Crystal	Theory	Remark	Result
ScPt(110)/Rb2Se(110)	r2SCAN+rVV10	this method failed a lab check: work of separation	work of separation 0.77 J m-2
LaSb(100)/CaF2(111)	r2SCAN+rVV10	this method failed a lab check: work of separation	work of separation 0.53 J m-2
P4/mmm PdHg(101) on Fm-3m LiH(100)	r2SCAN+rVV10	this method failed a lab check: work of separation	work of separation 0.69 J m-2
Nb2GaC(0001)/Nb4AlC3(0001)	r2SCAN+rVV10	-	work of separation 5.55 J m-2; minimum interfacial distance 3.08 Å; Φ(Nb2GaC) − Φ(Nb4AlC3) 0.16 eV